According to LAK, Nb_Cr× in Nb3Cr (Fm-3m) (in the niobium-rich limit, using a cell of 32 atoms) (remark: doubtful: it includes the strain energy of another functional's geometry) has a defect formation energy of 0.9 eV.

According to r2SCAN+SOC, a neutral Te-on-S antisite (site 3 of 3) in Pb8S5SeTe2 (P2/m) (32-atom cell, from the pure elements) (remark: doubtful: it includes the strain energy of another functional's geometry) has a defect formation energy of 0.3 eV.

At the WC level, V_Cu× (next to 5 Ag and 7 Cu) in Ag3Cu4 (P1) (in the copper-rich limit, using a cell of 35 atoms) (remark: doubtful: it includes the strain energy of another functional's geometry) shows a defect formation energy of 1.2 eV.

At the r²SCAN level, a neutral Ti vacancy (site 2 of 2) in ZrTi4NbN6 (P2/m) (24-atom cell, from the pure elements) (remark: doubtful) shows a defect formation energy of 2.6 eV.

At the SevenNet-0 (machine-learned potential) level, a neutral Si interstitial in In2SiO5 (P-1) (32-atom cell, from the pure elements) shows a defect formation energy of 2.4 eV.

According to HSE, V_Ge× (site 4 of 4) in SnSiGe2 (Pmc2_1) (32-atom cell, chemical potentials of the pure elements) (remark: doubtful: it includes the strain energy of another functional's geometry) has a defect formation energy of 2.2 eV.

At the GGA-PBEsol level, V_Si× (site 3 of 3) in Fe4TiSi3 (P4/mmm) (32-atom cell, chemical potentials of the pure elements) shows a defect formation energy of 3.0 eV.

At the r²SCAN level, V_In× (site 2 of 4) in In4GaP2Sb3 (P1) (30-atom cell, chemical potentials of the pure elements) (remark: doubtful) shows a defect formation energy of 3.5 eV.

According to GGA-PBEsol, Yb_Pd× (site 1 of 3) in Yb3Pd4 (R-3) (in the palladium-rich limit, using a cell of 28 atoms) (remark: doubtful) has a defect formation energy of 3.4 eV.

According to optPBE-vdW, V_As× (site 4 of 6) in InAl2As3 (P1) (24-atom cell, chemical potentials of the pure elements) (remark: doubtful: it includes the strain energy of another functional's geometry) has a defect formation energy of 2.0 eV.

According to LDA, V_Ge× (site 3 of 3) in Si2CGe (Pmm2) (48-atom cell, chemical potentials of the pure elements) (remark: doubtful: it includes the strain energy of another functional's geometry) has a defect formation energy of 0.7 eV.

At the r2SCAN+SOC level, Sn_Pd× (site 2 of 2) in Pd3Sn (I4/mmm) (in the palladium-rich limit, using a cell of 32 atoms) (remark: doubtful: it includes the strain energy of another functional's geometry) shows a defect formation energy of 3.2 eV.